{"compound": "SnPt2S2Se4", "space_group": "P3m1", "method": "r2SCAN+D3(BJ)", "formation energy per atom [eV atom⁻¹]": -0.46}
{"compound": "NiAl4", "space_group": "P3121", "method": "HSE06 hybrid DFT", "calculated band gap Eg [eV]": 0.00}